r²SCAN predicts that In_Si defect near the interface between amorphous SiO₂ and the amorphous InGaZnO₄ beneath it (1.4 Å into the amorphous SiO2 from interface 1, at a site bonded to 4 O) (remark: one site in one model; the same calculation in HSE06 missed its lab check) has a 0/-1 trap level above the valence band edge of amorphous InGaZnO₄ of 0.00 eV.
TASK gives Zn_Al defect near the interface between amorphous Al₂O₃ and the amorphous InGaZnO₄ beneath it (0.4 Å into the amorphous Al2O3 from interface 2, at a site bonded to 4 O) (remark: one site in one model; the glass itself may hold the carrier; involves a charge at which the stack's own anions bond to each other; the same calculation in HSE06 missed its lab check) a +1/-1 trap level above the valence band edge of amorphous InGaZnO₄ of 0.17 eV.